Calculated properties

An In atom (with a share of the trapped electrons; neighbours O at 2.13, 2.15, 2.19 and 2.33 Å; nearest metal Ga at 2.73 Å; 4.96 Å from the defect) at an O vacancy holding one H (charge -1; as H on metal; the missing O was bonded to 3 Ga; nearest metals Ga at 1.9 Å, Ga at 2.4 Å, Ga at 2.5 Å, Ga at 2.7 Å and Zn at 3.4 Å) in a-InGaZnO₄ (cooling rate 3 K/ps) was studied in LAK on r²SCAN geometries (remark: such values missed their lab check, which had only other elements; a learned potential made the glass; it may ionize in a larger cell; metals trap two of the electrons, and in HSE06 such forms are almost never as stable as charge +1; the sign means little, as η is near 1), where its ¹¹⁵In nuclear quadrupole coupling constant (C_Q) equals 143 MHz and its EFG asymmetry parameter η equals 0.88.
TiO₂ with a rutile-type crystal structure (monodomain P1 phase at 0 K, epitaxially strained in the (101) plane to match WO₂, ideal rutile parent axes, fixed-strain conditions) was studied in r²SCAN+rVV10 with PBEsol's Born charges and ε∞ (remark: this method missed its lab check; r2SCAN+rVV10 missed a lab check of how strain shifts anatase's soft mode; undoped rutile TiO2 comes out much too soft), where its out-of-plane ΔP at 1 MV/cm (softer polarity) equals 9.03 μC/cm² and its dielectric energy storage density under 1 MV/cm perpendicular to the film for the softer field sign equals 4.53 J/cm³.
Within HSE06 ΔSCF on r²SCAN geometries, a Ga atom (neighbours O at 1.81, 1.84, 1.86 and 1.90 Å; nearest metal Zn at 2.83 Å) in amorphous Ga-Zn oxide (Ga:Zn = 2:1) (defect-free, quenched sample 1) (remark: not checked against measurements; a learned potential made the glass) is found to have a XPS chemical shift ΔEb of the Ga 2p level relative to its mean in the defect-free film of -0.21 eV.
An ordered monolayer of the alkyne C6H10 (R-C≡CH → RCC* + ½ H2, R = butyl) on bare Co(0001) surface (Γ = 3.81 molecules nm⁻², 1/cell) was studied in optB88-vdW on rev-vdW-DF2 geometries (remark: not checked against measurements; uncertain by about 0.2 μB), where its change in spin moment of the ferromagnetic slab upon adsorption equals -1.7 μB per molecule.
Within HSE06 on r²SCAN geometries, an In atom (bonded to 6 O; to 5 O without the defect; 3.74 Å from the defect) at an O vacancy holding one H (charge +1; as H on metal; the missing O was bonded to 3 Ga and 1 Zn; nearest metals Ga at 1.8 Å, Ga at 2.2 Å, Ga at 2.3 Å, Zn at 2.3 Å and Ga at 2.9 Å) in a-InGaZnO (In:Ga:Zn = 1:3:2) (remark: such values missed their lab check, which had only other elements; a learned potential made the glass) is found to have a ¹¹⁵In nuclear quadrupole coupling constant (C_Q) of 255 MHz.
Within DD-r²SCAN, technetium on the gallium site in monoclinic Ga₂O₃ (on Ga bonded to 6 O at 2.00 Å on average, magnetization 3 μB per cell at charge +1 and 2 μB per cell at charge 0) (remark: such values missed their lab check) is found to have a vertical transition energy for radiative electron capture, initial charge state +1 of 0.36 eV and a vertical absorption energy for exciting an electron from the defect at charge 0 to the conduction band of 2.17 eV.
gaseous IrOBr2 (name: dibromooxoiridium) was studied in ωB97X-D3(BJ), where its Hirshfeld charge on Ir equals 0.32 e, its Hirshfeld charge on O equals -0.17 e, its Hirshfeld atomic charge of each Br equals -0.07 e, its spin population (Hirshfeld) of the iridium atom equals 0.58, its spin population (Hirshfeld) of the oxygen atom equals 0.37 and its Hirshfeld atomic spin population of each Br equals 0.02.
Slip by 1/3[-12-10] on (10-10) in Zn (P63/mmc) was studied in r²SCAN (remark: not checked against measurements), where its unstable SFE with out-of-plane relaxation only equals 680 mJ/m², its fractional slip displacement at the energy maximum, relaxed only along the plane normal equals 0.5 and its theoretical shear strength from the maximum slope of the γ-surface slip path, with relaxation only perpendicular to the slip plane equals 8.52 GPa.
the reaction of [Pd(H₂O)₄]²⁺ with C₃H₃N₂⁻ in water to give [Pd(C₃H₄N₂)(OH)(H₂O)₂]⁺ and H₂O (ligand, in any protonation state: pyrazole) was studied in ωB97M-V/SMD//B3LYP-D4 with no outer waters (remark: this method missed its lab check; the method's mean absolute error on like measurements is 8.1 log units), where its common logarithm of the equilibrium binding constant at 25 °C equals 30.5 and its ΔrG° at 25 °C equals -174.1 kJ/mol.
bulk InP (F-43m) in which Cd substitutes for 6.25% of the In (N_Cd = 1.2×10²¹ cm⁻³) (ordered doping with neutral centers, lattice parameters constrained to undoped r2SCAN+rVV10 values, excluding spin-orbit coupling) was studied in HSE06 on r²SCAN geometries (remark: not checked against measurements), where its depth of EF below the valence-band edge for rigid undoped-host bands with the same hole count equals 0.284 eV and its DOS at the Fermi level in the rigid-band approximation (undoped host, same hole density) equals 6.8e+21 per eV per cm³.
Within HSE06-D3(BJ)//r²SCAN+rVV10, the etch reaction YF3(s) + 2 Hhfac(g) → YF(hfac)2(g) + 2 HF(g) of crystalline YF₃ (Pnma) (remark: only r2SCAN+rVV10 has a lab check's verdict) is found to have an overall energy of reaction per atom etched of 3.08 eV.
Within ωB97M-V/C-PCM//B3LYP-D4, Ge–O bond cleavage in GeH₂(GeH₃)–OH (germanium cluster model) by HF in aqueous solution (microsolvated by 3 extra waters, 1 mol/L etchant, associative route) (remark: this method missed its lab check; the change with temperature is unreliable) is found to have a decadic logarithm of the Eyring–Polanyi rate per bond in s⁻¹ at 80 °C with etchant at 1 mol dm⁻³ of 0.5.
the reaction Mo(acac)3(g) + 9/2 N2H4(g) → Mo(s) + 9 HCN(g) + 6 CO(g) + 15 H2(g) (acac: acetylacetonate) was studied in r²SCAN+rVV10//rev-vdW-DF2 (remark: this method missed its lab check, putting depositions too far uphill), where its reaction energy (electronic) equals 24.32 eV, its ΔG_rxn (200 °C, each gas at 1 bar) equals 3.53 eV, its ΔG_rxn (300 °C, each gas at 1 bar) equals 0.09 eV and its ΔG_rxn (400 °C, each gas at 1 bar) equals -3.39 eV.
Within B3LYP-D4/C-PCM, Si–O bond cleavage in SiF₃-OSi(OH)₃ (SiO₂ cluster model) by HF₂⁻ and NH₄⁺ in aqueous solution (3 extra explicit H2O, [preassociated etchant] = 1 M, associative mechanism) (remark: this method missed its lab check) is found to have a Gibbs free energy increase at 25 °C between the two points that define the ωB97M-V barrier of 29.3 kJ/mol.
A lithium interstitial in cubic diamond (C) (charge state -1, free-carrier scattering neglected) was studied in HSE06 (partly with r²SCAN force constants) + T-matrix and Boltzmann transport (remark: the same calculation in r2SCAN missed its lab check on dopants that give free carriers; from a small supercell, whose images affect the defect strongly), where its critical defect concentration for a 10% drop in κL at 300 K equals 2.9e+18 per cm³ and its critical defect concentration for a 50% drop in κL at 300 K equals 4.4e+19 per cm³.
A free-standing 1.27 nm diameter [100] nanowire of W (Im-3m) (25 atoms per repeat, 300 K, current along the wire) was studied in PBEsol + non-self-consistent spin-orbit coupling on rescaled r²SCAN geometries (remark: not checked against measurements), where its G_ball (ΔEF = -0.2 eV) equals 14.1 G₀, its G_ball (ΔEF = -0.1 eV) equals 17.4 G₀, its G_ball (ΔEF = +0.1 eV) equals 14.7 G₀ and its G_ball (ΔEF = +0.2 eV) equals 13.1 G₀.
Within HSE06 on r²SCAN geometries, the O atom (of those within 4 Å) whose 1s level changes most at an O vacancy (charge 0) in amorphous Ga-Zn mixed oxide with a molar Ga-to-Zn ratio of 5:1 (remark: such values missed their lab check; a learned potential made the glass) is found to have a ¹⁷O NMR quadrupolar coupling magnitude abs(C_Q), averaged over 7 sites of 4.77 MHz, a minimum magnitude of the ¹⁷O quadrupolar coupling constant C_Q over 7 sites of 2.46 MHz, a maximum magnitude of the ¹⁷O quadrupolar coupling constant C_Q over 7 sites of 5.77 MHz and a 1σ variation over 7 sites in the unsigned ¹⁷O NMR quadrupolar coupling C_Q of 1.19 MHz.
An O atom (bonded to 1 In and 3 Zn at 1.90 to 2.23 Å) in a-InGaZnO (In:Ga:Zn = 1:2:1) (pristine, quenched model 1) was studied in r²SCAN (remark: such values missed their lab check; a learned potential made the glass), where its ¹⁷O quadrupolar coupling constant C_Q equals 1.30 MHz and its EFG asymmetry parameter η equals 0.28.
Within one-shot HSE06 on r²SCAN+rVV10 orbitals and geometries, a vacuum-separated Hf₀.₅Zr₀.₅O₂ (001) slab containing 6 cation planes and constructed from the non-centrosymmetric orthorhombic structure (space group Pca2_1) (polar c axis, alternating Hf and Zr planes, 1 HCl adsorbed on each surface per 26 Å² cell, surfaces labeled by the as-cut polarization) (remark: not checked against measurements; the film left that phase as it relaxed, and what it became depends on the search; sensitive to the arrangement of H; the k-mesh can miss a band edge) is found to have an ionization energy I at the face with positive polarization charge of 9.05 eV, an ionization energy of the negative polar surface of 9.04 eV, an electron affinity of the positive polar surface of 3.84 eV, an electron affinity χ of the negatively poled surface of 3.84 eV and a theoretical VBM–CBM gap (counting any surface states) of 5.2 eV.
Within r²SCAN+rVV10 on r²SCAN geometries, interstitial Al in a-SiCN:H with 21 at.% H (q = +3 e, Fermi level in mid-gap, arithmetic mean over the global-minimum sites of the cells) (remark: not checked against measurements; the glass is a bond-switching model; the guest binds to a flaw of the glass in some cells) is found to have a formation energy with μ_Al = E(bulk Al) of 1.24 eV and an incorporation energy relative to an isolated Al atom of -2.50 eV.
the reaction Ru(C6H6)(chd)* → Ru(chd)* + C6H6* on Ru(0001) precovered with 7.5 H per nm² (1.59 nm² cell, chd: 1,3-cyclohexadiene) was studied in harmonic transition-state theory on RPBE//rev-vdW-DF2 (remark: the path may rise further; any barrier to entering the layer is left out; only an estimate, as no saddle converged; may be too fast, as any rise to the separated fragments isn't counted), where its log10 of the reactive uptake coefficient at 300 °C, excluding site blocking by the layer equals -18.4.
Within r²SCAN ΔSCF on r²SCAN+rVV10 geometries, an O atom (in Cl2HHfO; bonded to H and Hf, and to Hf of the surface; accepting an H bond from O) of the adsorbed product of the step O-HfCl3* + H2O → O-HfCl2(OH)* + HCl (earlier: HfCl4 binds at O-H and loses Cl as HCl) on amorphous HfO2 with 6.7 OH per nm² (coverage 0.84 per nm²) (remark: its lab check passed, but had no case like this; one small patch, and a learned potential made the glass; the product may have lower forms) is found to have an O 1s core-electron binding energy (CEBE) from the adsorbate-free substrate's vacuum level on a scale anchored to one measured line of 536.48 eV, an O 1s core-level shift with respect to the substrate line of 2.13 eV, an O 1s core-level shift excluding final-state screening, relative to the same line of the substrate of 1.14 eV and a final-state contribution to the O 1s core-level shift relative to the substrate peak of 0.99 eV.
the oxidation of the Si–Si bond in the silicon cluster model SiH₂(OH)–Si(SiH₃)₃ by aqueous peracetic acid (microsolvated by 3 additional H2O, c(etchant) = 1 mol/L, oxidation in multiple steps) was studied in LC-ωPBE-D3(BJ)/SMD//B3LYP-D4 (remark: this method missed its lab check; the change with temperature is unreliable), where its decadic logarithm of the Eyring–Polanyi rate per bond in s⁻¹ at 80 °C with etchant at 1 mol dm⁻³ equals -2.9.
A tantalum interstitial in ordered In₀.₇₅Al₀.₂₅As (P4̄3m) (ordered phase of the alloy) was studied in r²SCAN+rVV10 with HSE06 band edges (remark: a lower state may be missing; a charge may not be stable; a further charge may be stable), where its most positive stable charge equals 5 e.
Within r²SCAN+rVV10, the etch step (*Si)GeH2Cl → *SiCl + GeH2(g) (GeH2 leaving) on Si(111) with a full layer of H, one on each top Si atom (1.15 nm² surface cell) (remark: the saddle covers only part of the step) is found to have a change in zero-point energy from initial state to transition state of -0.07 eV.
W migration by the vacancy mechanism in fluorite-type CoSi2 (Fm-3m) (path: the lowest for long-range travel, on Co's site, paired with a vacancy of Co) was studied in r²SCAN (remark: not checked against measurements), where its lowest principal component of the activation elastic dipole tensor, transition state minus the orientation average of the ground state (positive if the crystal expands) equals -1.0 eV, its intermediate principal value of the saddle-point elastic dipole tensor relative to the orientation-averaged ground state (positive = expansive) equals 7.9 eV and its max. principal value of the migration dipole tensor, transition state minus orientational average of the ground state (> 0 for expansion) equals 14.7 eV.
a 180°-twisted SnSe₂ bilayer with AbC AcB stacking (in-plane lattice strained -2% along both axes, site letters run upward, cations lowercase and anions uppercase) was studied in LDA (remark: not checked against measurements), where its spacing of the atomic planes bounding the van der Waals gap equals 2.799 angstrom, its electrostatic potential difference (vacuum above minus vacuum below) equals 28.1 mV, its interlayer shear phonon frequency with the layers treated as rigid equals 19.6 cm⁻¹, its interlayer breathing frequency ωLB in the rigid-layer model equals 29.5 cm⁻¹ and its electrostatic potential offset Δφ of the upper layer relative to the lower (averaged over atomic positions) equals 35.5 mV.
The intrinsic stacking fault on (111) in InP (F4̄3m) (3% out-of-plane compression, with work against the resulting constant stress counted in the energy) was studied in PBEsol on r²SCAN geometries, where its change in electron potential energy across the fault in the direction of the cation face equals 0.029 eV.
A free-standing 1.21 nm thick (100) film of TaAs (I4₁md) (7 atomic layers thick, [001] transport direction, T = 300 K) was studied in r²SCAN (remark: not checked against measurements; magnetic here, unlike the bulk, perhaps spuriously; functionals differ widely on its moments), where its ballistic conductance divided by width (Gb/W) equals 1.59 G₀/nm, its ballistic conductance per unit area equals 0.102 ×10¹⁵ S/m², its per-area ballistic conductance ratio (G/A)/(G/A)_bulk equals 5.52, its conductivity ratio σ/σ_bulk assuming equal, constant relaxation times equals 3.42 and its majority-spin fraction of the ballistic conductance equals 51 %.
gaseous ZrF2(NMe2)2 (name: bis(dimethylamido)difluorozirconium) was studied in ωB97M-V//ωB97X-D3(BJ) (remark: the ion is at best metastable), where its proportion of Zr 4d character in the extra electron's orbital in the optimised anion structure equals 53 %, its proportion of Zr 5s character in the extra electron's orbital in the optimised anion structure equals 32 %, its proportion of N 2p character in the extra electron's orbital in the optimised anion structure equals 7 %, its fraction of the excess-electron orbital not spanned by the occupied free-atom shells at the anion equilibrium geometry equals 6 % and its root-mean-square (RMS) radius of the orbital occupied by the extra electron in the geometry-optimized anion equals 2.0 angstrom.
The antiphase boundary on (110) in ZnTe (F-43m) (after sliding sideways from the ideal structure, under 3% tensile strain along the plane's normal, counting the work against that constant stress, repeated every 32 Å) was studied in TASK on r²SCAN geometries (remark: not checked against measurements), where its theoretical reference band gap, defect-free bulk equals 2.432 eV.
Within transition-state theory on r²SCAN+rVV10, the reaction N-H* + Hf(NMe2)4 → N-Hf(NMe2)3* + HNMe2 (Hf(NMe2)4 = tetrakis(dimethylamido)hafnium) at a full inhibitor layer of butanoic acid (bound by nPrCOOH + NH2* → C4H7O2* + NH3; 4.3 per nm²) on amorphous Si₃N₄ with 4.3×10¹⁴ cm⁻² NH₂ and 4.3×10¹⁴ cm⁻² NH (1.16 nm² slab cell, gas phase at 10 Pa) (remark: not checked against measurements; from a constrained structure, not a true saddle; its edge-sharing tetrahedra may be unusually reactive; one patch of a glass that a learned potential made; the slab has a lower form; with estimated vibrations) is found to have a log10 of the first-order pre-exponential factor for reaction of the adsorbed species in s⁻¹ at 250 °C of 8.6 and a log10 of the forward rate constant from the adsorbed state (s⁻¹) at 250 °C of -37.1.